{"compound": "low-density amorphous structure of InGaZnO₄ at 5.24 grams per cubic centimetre", "system": "O atom (bonded to 2 In and 1 Ga; 3.49 Å from the defect) at an O vacancy (charge 0; the missing O was bonded to 2 In and 1 Ga; nearest metals In at 1.7 Å, In at 1.8 Å, Ga at 2.2 Å, Ga at 2.9 Å and In at 3.4 Å)", "method": "HSE06 on r2SCAN geometries", "remark": "such values missed their lab check; a learned potential made the glass", "C_Q (e²qQ/h) of ¹⁷O [MHz]": 5.36}